Calculated properties

[DD-PBE0 on HSE06 geometries] bixbyite In2O3 (Ia-3), Mg on In's site next to Ti on In's site, charge +1, spin 1/2, on the In site with 6 O at a mean 2.18 Å and the In site with 6 O at a mean 2.19 Å, about C1 symmetry, nucleus: In with 5 O at 2.10 to 2.20 Å, 2.63 Å from the atom with the most spin (remark: a lower, rearranged state exists): quadrupole coupling eQVzz/h of ¹¹⁵In = 170 MHz, net spin on the atom (in its Voronoi cell) = -0.001 electrons